Simulation summary

Q: What does RPBE give for diffusion of the Si vacancy along the Σ11 (113)[1-10] symmetric tilt grain boundary in fluorite CoSi2 (remark: not checked against measurements)?
A: The segregation energy from the same defect in bulk CoSi2 (negative if bound) is -1.41 eV.